formula, space group, system, method, remark, result
Ga2NP, P3m1, "+3% biaxial strain in the (0001) plane, other dimensions held", r²SCAN+rVV10, doubtful: it includes the strain energy of another functional's geometry, energy relative to the unstrained cell 46.09 meV/atom
Co₈Si₃Ge, Pm, "-3% strain along [010], no Poisson relaxation", GGA-PBEsol, doubtful, energy relative to the unstrained cell 12.98 meV/atom
ZnCdS₂, P3m1, "(0001) biaxial strain, ε = -4.5%", r²SCAN, -, "energy relative to the unstrained cell 34.44 meV/atom; mean in-plane stress, positive in tension -5.738 GPa"
ZB indium monophosphide, -, -2% [110] uniaxial strain, GFN1-xTB (tight binding), -, "energy relative to the unstrained cell 2.413 meV/atom; uniaxial stress, positive in tension -1.464 GPa"
CdP2, I4122, +4.5% shear strain between [110] and [001], SevenNet-0 (machine-learned potential), -, energy relative to the unstrained cell 2.315 meV/atom; shear stress 0.712 GPa
TiZrH₄, C2/m, "(001) biaxial strain, ε = -2%", MACE-MPA-0 (machine-learned potential), doubtful, "energy relative to the unstrained cell 4.662 meV/atom; mean in-plane stress, positive in tension -4.434 GPa"
TiZr₂N₃, P3̄m1, "(0001) biaxial strain, ε = -1.5%", MACE-MPA-0 (machine-learned potential), -, "energy relative to the unstrained cell 6.880 meV/atom; mean in-plane stress, positive in tension -6.537 GPa"
ZnCuSrGe₂, I4̄m2, "ε_biax = +1.5% in the (001) plane, all other strains zero", PET-MAD-S 1.6 (machine-learned potential), -, "energy relative to the unstrained cell 4.247 meV/atom; mean in-plane stress, positive in tension 2.321 GPa"
AlGa₃O₆, R3, "ε_biax = +3% in the (0001) plane, all other strains zero", GFN1-xTB (tight binding), -, "energy relative to the unstrained cell 19.39 meV/atom; mean in-plane stress, positive in tension 9.351 GPa"
Fe9PtPd2, P4/mmm, +0.5% biaxial strain in the (001) plane, EAM (force field), -, "energy relative to the unstrained cell 0.120 meV/atom; mean in-plane stress, positive in tension 0.288 GPa"
B₂NP, P3m1, "ε_biax = +2% in the (112̄0) plane, all other strains zero", DFT-LDA, -, "energy relative to the unstrained cell 12.99 meV/atom; mean in-plane stress, positive in tension 11.63 GPa"
Ti₂ZrBa₃O₉, P3̄m1, under +4.5% shear between [0001] and [11̄00], rigid-ion Morse (force field), -, energy relative to the unstrained cell 6.888 meV/atom; shear stress 3.675 GPa
lithium gallium disulfide, P3̄m1, "ε_biax = +3% in the (0001) plane, all other strains zero", GGA-PBE, -, "energy relative to the unstrained cell 15.49 meV/atom; mean in-plane stress, positive in tension 4.849 GPa"
SnGe2N4, R3m, "+2.4% biaxial strain in the (0001) plane, other dimensions held", GGA-PBE, -, "energy relative to the unstrained cell 17.96 meV/atom; mean in-plane stress, positive in tension 10.30 GPa"
In₂Al₇Ni₆, R3, -2.4% [11̄00] uniaxial strain, PET-OMAD-S (machine-learned potential), -, "energy relative to the unstrained cell 4.653 meV/atom; uniaxial stress, positive in tension -4.309 GPa"
brookite TiO2, Pbca, -1.5% biaxial strain in the (001) plane, PET-OMat-S (machine-learned potential), -, "energy relative to the unstrained cell 5.025 meV/atom; mean in-plane stress, positive in tension -4.827 GPa"
alpha-quartz SiO2, P3221, -1.2% uniaxial strain along [0001], non-SCC DFTB (tight binding), -, "energy relative to the unstrained cell 0.368 meV/atom; uniaxial stress, positive in tension -0.819 GPa"
Si3As3N, P63/m, +3% biaxial strain in the (0001) plane, r²SCAN, -, "energy relative to the unstrained cell 16.32 meV/atom; mean in-plane stress, positive in tension 4.274 GPa"
Ga6P4SbAs, Pm, -3.6% biaxial strain in the (001) plane, GFN1-xTB (tight binding), -, "energy relative to the unstrained cell 28.88 meV/atom; mean in-plane stress, positive in tension -5.754 GPa"
MoW₂ZrN₄, P2/m, "+1.6% strain along [100], no Poisson relaxation", GGA-PBEsol, -, "energy relative to the unstrained cell 4.278 meV/atom; uniaxial stress, positive in tension 8.467 GPa"
Sn5Ge, F222, -3% biaxial strain in the (001) plane, GFN1-xTB (tight binding), -, "energy relative to the unstrained cell 22.11 meV/atom; mean in-plane stress, positive in tension -5.577 GPa"
stannite HgCu₂GeS₄, I4̄2m, "(001) biaxial strain, ε = +2%", SevenNet-0 (machine-learned potential), -, "energy relative to the unstrained cell 3.370 meV/atom; mean in-plane stress, positive in tension 1.310 GPa"
Nb₂TaK₃O₉, Amm2, "(100) biaxial strain, ε = +1.5%", MACE-MPA-0 (machine-learned potential), -, "energy relative to the unstrained cell 2.764 meV/atom; mean in-plane stress, positive in tension 2.017 GPa"
CaTa2O6, P42/mnm, +2.4% biaxial strain in the (100) plane, GGA-PBE, doubtful, energy relative to the unstrained cell 12.22 meV/atom